{"compound": "wurtzite AlN", "space_group": "P63mc", "system": "C on N's site next to Zr on Al's site, charge +1, spin 1/2, about C3v symmetry, nucleus: N with 4 Al at 1.90 to 1.96 Å, 5.08 Å from the atom with the most spin", "method": "r²SCAN on HSE06 geometries", "C_Q(¹⁴N) [MHz]": 0.56, "atomic spin population (Voronoi partitioning) [electrons]": 0.012}
{"compound": "BN", "space_group": "F-43m", "system": "N on B's site, charge +1, spin 1/2, about C3v symmetry, nucleus: N with 3 N at 1.46 Å, part of the defect, 2.03 Å from the atom with the most spin", "method": "r²SCAN on HSE06 geometries", "C_Q(¹⁴N) [MHz]": -7.27, "atomic spin population (Voronoi partitioning) [electrons]": 0.311}